{"compound": "BiRbCl₆", "space_group": "R3̄m, rhombohedral", "system": "on the lattice of CsBiCl6", "method": "GW (G₀W₀@HSE06)", "computed band-gap energy [eV]": 3.6}